We ran r²SCAN+rVV10 on EuAcS2 in P4/mmm and found that its colour CIELAB (L*) is 51, its colour CIELAB (a*) is 33, its colour CIELAB (b*) is 38 and its colour CIELAB (C*) is 50.

When ScWIr6 in P4/mmm is calculated with DFT (r2SCAN), the colour CIELAB (L*) is 83, the colour CIELAB (a*) is -2, the colour CIELAB (b*) is -2 and the colour CIELAB (C*) is 3.

We ran DFT (r2SCAN) on MgVRhIr in P4mm and found that its colour CIELAB (L*) is 80, its colour CIELAB (a*) is -3, its colour CIELAB (b*) is 2 and its colour CIELAB (C*) is 4.

We ran DFT (r2SCAN) on Ca2Au4ZnAl3 in P-4m2 and found that its colour CIELAB (L*) is 87, its colour CIELAB (a*) is 2, its colour CIELAB (b*) is 2 and its colour CIELAB (C*) is 3.

We ran DFT (r2SCAN) on Sc6CO5 in C2/m and found that its colour CIELAB (L*) is 89, its colour CIELAB (a*) is -7, its colour CIELAB (b*) is 41 and its colour CIELAB (C*) is 42.

When ZrNb4Ir5 in P4/mmm is calculated with DFT (r2SCAN), the colour CIELAB (L*) is 79, the colour CIELAB (a*) is -2, the colour CIELAB (b*) is -5 and the colour CIELAB (C*) is 5.

We ran DFT (r2SCAN) on BaScB12 in Fm-3m and found that its colour CIELAB (L*) is 64, its colour CIELAB (a*) is -3, its colour CIELAB (b*) is 4 and its colour CIELAB (C*) is 5.

We ran DFT (r2SCAN) on AuSb2Se in Pmmm and found that its colour CIELAB (L*) is 88, its colour CIELAB (a*) is -2, its colour CIELAB (b*) is -2 and its colour CIELAB (C*) is 3.

When MgIrP in Pnma is calculated with DFT (r2SCAN), the colour CIELAB (L*) is 69, the colour CIELAB (a*) is 6, the colour CIELAB (b*) is 1 and the colour CIELAB (C*) is 6.

We ran DFT (r2SCAN) on ScIrPtGa in Pmmm and found that its colour CIELAB (L*) is 75, its colour CIELAB (a*) is 2, its colour CIELAB (b*) is -2 and its colour CIELAB (C*) is 3.

When Fe3Pt2 in P4/mmm is calculated with DFT (r2SCAN), the colour CIELAB (L*) is 81, the colour CIELAB (a*) is -2, the colour CIELAB (b*) is 1 and the colour CIELAB (C*) is 2.

We ran r²SCAN+rVV10 on CaMnBi2 in P4/nmm and found that its colour CIELAB (L*) is 68, its colour CIELAB (a*) is 0.00, its colour CIELAB (b*) is -6 and its colour CIELAB (C*) is 6.

When CaCu6Ga2 in P4/mmm is calculated with DFT (r2SCAN), the colour CIELAB (L*) is 87, the colour CIELAB (a*) is -1, the colour CIELAB (b*) is 7 and the colour CIELAB (C*) is 7.

When Ag2Au3Ga2 in C2/m is calculated with DFT (r2SCAN), the colour CIELAB (L*) is 89, the colour CIELAB (a*) is 0.00, the colour CIELAB (b*) is 4 and the colour CIELAB (C*) is 4.

We ran DFT (r2SCAN) on Hf2Zr3Al in Pmc21 and found that its colour CIELAB (L*) is 81, its colour CIELAB (a*) is 0.00, its colour CIELAB (b*) is 0.00 and its colour CIELAB (C*) is 0.00.

We ran DFT (r2SCAN) on PdAu2Zn6 in C2/m and found that its colour CIELAB (L*) is 86, its colour CIELAB (a*) is 0.00, its colour CIELAB (b*) is 2 and its colour CIELAB (C*) is 2.

We ran DFT (r2SCAN) on Ta3RuPt2 in Pmma and found that its colour CIELAB (L*) is 81, its colour CIELAB (a*) is -1, its colour CIELAB (b*) is 5 and its colour CIELAB (C*) is 5.

We ran DFT (r2SCAN) on Ca8Pt3Au2 in Cmmm and found that its colour CIELAB (L*) is 80, its colour CIELAB (a*) is 6, its colour CIELAB (b*) is 4 and its colour CIELAB (C*) is 7.

When La2Au2In in P4/mbm is calculated with DFT (r2SCAN), the colour CIELAB (L*) is 78, the colour CIELAB (a*) is 1, the colour CIELAB (b*) is 12 and the colour CIELAB (C*) is 12.

When Sc4NiAl3 in P4/mmm is calculated with DFT (r2SCAN), the colour CIELAB (L*) is 78, the colour CIELAB (a*) is 1, the colour CIELAB (b*) is 3 and the colour CIELAB (C*) is 3.

We ran DFT (r2SCAN) on Ni8GeP2 in Immm and found that its colour CIELAB (L*) is 79, its colour CIELAB (a*) is 1, its colour CIELAB (b*) is 9 and its colour CIELAB (C*) is 9.

When LaHfGe in I4/mmm is calculated with DFT (r2SCAN), the colour CIELAB (L*) is 73, the colour CIELAB (a*) is 1, the colour CIELAB (b*) is 4 and the colour CIELAB (C*) is 4.

We ran DFT (r2SCAN) on Mg2Pd4Au3 in C2/m and found that its colour CIELAB (L*) is 80, its colour CIELAB (a*) is 1, its colour CIELAB (b*) is 4 and its colour CIELAB (C*) is 4.

We ran r²SCAN+rVV10 on Sr2RhPdBi4 in Amm2 and found that its colour CIELAB (L*) is 74, its colour CIELAB (a*) is 4, its colour CIELAB (b*) is 6 and its colour CIELAB (C*) is 7.

We ran DFT (r2SCAN) on BaCaAg3 in Cmcm and found that its colour CIELAB (L*) is 83, its colour CIELAB (a*) is 2, its colour CIELAB (b*) is 4 and its colour CIELAB (C*) is 4.

When quaternary Heusler TaFeCoAl is calculated with DFT (r2SCAN), the colour CIELAB (L*) is 75, the colour CIELAB (a*) is 0.00, the colour CIELAB (b*) is -5 and the colour CIELAB (C*) is 5.

We ran DFT (r2SCAN) on BaPd3Ge in Imma and found that its colour CIELAB (L*) is 76, its colour CIELAB (a*) is 0.00, its colour CIELAB (b*) is -3 and its colour CIELAB (C*) is 3.

We ran DFT (r2SCAN) on ThAu2Hg in Fm-3m and found that its colour CIELAB (L*) is 74, its colour CIELAB (a*) is 16, its colour CIELAB (b*) is 13 and its colour CIELAB (C*) is 20.

We ran DFT (r2SCAN) on Sr2Pd3As3 in Immm and found that its colour CIELAB (L*) is 70, its colour CIELAB (a*) is 4, its colour CIELAB (b*) is 2 and its colour CIELAB (C*) is 4.

When MgRhSn2 in Cmcm is calculated with DFT (r2SCAN), the colour CIELAB (L*) is 78, the colour CIELAB (a*) is 0.00, the colour CIELAB (b*) is 3 and the colour CIELAB (C*) is 3.

We ran r²SCAN+rVV10 on MgInBi in Pnma and found that its colour CIELAB (L*) is 82, its colour CIELAB (a*) is 2, its colour CIELAB (b*) is 2 and its colour CIELAB (C*) is 2.

When Y4Pd3Ge in Pmm2 is calculated with DFT (r2SCAN), the colour CIELAB (L*) is 75, the colour CIELAB (a*) is 0.00, the colour CIELAB (b*) is 6 and the colour CIELAB (C*) is 6.